First-principles data

Compound  Space group  System  Functional  Remark  Bulk modulus [GPa]
RuGaH6  R-3  -  SevenNet-l3i5 (machine-learned potential)  doubtful: the cell is unstable against strain in DFT  10
CoReAs2  P63/mmc  -  PBEsol  -  199
V3Nb3Ge2Si  P-62m, no. 189  -  SevenNet-0 (machine-learned potential)  -  165
Mg2Lu2O5  P6_3/mmc, no. 194  -  PBEsol  -  133
KTlBr2  R-3m  on the lattice of KTlI2  LDA  -  9
Zr2CoPd3Ge3  Amm2, no. 38  -  SevenNet-l3i5 (machine-learned potential)  doubtful: it relaxed to a cell whose proportions differ from the given one's by over 8%  150
Au2SbSe  R-3m, no. 166  -  PET-MAD-S 1.6 (machine-learned potential)  -  90
AuSnBi  P-43m, no. 215  -  PBEsol  -  75
TiCu4Al3  P4/mmm, no. 123  -  PET-OMat-S (machine-learned potential)  doubtful: it relaxed to a cell whose proportions differ from the given one's by over 8%  122
MgBi2O6  P-31m, no. 162  -  HSE06  -  109
Sr6CSCl6  P4/mmm, no. 123  -  PBEsol  -  39
Mo2WGe2  P4/mbm, no. 127  -  PET-OMat-S (machine-learned potential)  -  202
TiPtO4  P2/m, no. 10  -  PBEsol  -  248
Zr3VC2P2  P-3m1  -  PET-MAD-S 1.6 (machine-learned potential)  -  171
Mg2Co2Si  P4/mbm  on the lattice of Mg2Co2Ge  r2SCAN  -  96
Ga4N3P  Amm2  -  PET-OMat-S (machine-learned potential)  -  123